FrTl3I4 (Cmmm, no. 65), neutral V_Tl defect (site 1 of 2), calculated in a cell of 32 atoms | HSE12 | computed largest energy gap near the Fermi level: 3.110 eV | computed E_LUMO − E_HOMO: 0.000 eV | net spin magnetic moment per cell: 1 Bohr magnetons | maximum spin magnetic moment on a single atom: 0.113 Bohr magnetons
MgZn2S2Te (P3m1, no. 156) | LC-ωPBE | computed largest energy gap near the Fermi level: 6.275 eV | computed E_LUMO − E_HOMO: 6.275 eV
Ca6TiO8 (Fm-3m, no. 225), neutral Cu_i defect, calculated in a cell of 30 atoms | r2SCAN | computed largest energy gap near the Fermi level: 1.071 eV | computed E_LUMO − E_HOMO: 0.156 eV
Sr3Al2As4 (C2/c, no. 15), Pb_Al defect, 1 in every 8 substituted | r2SCAN+rVV10 | computed largest energy gap near the Fermi level: 0.520 eV | computed E_LUMO − E_HOMO: 0.145 eV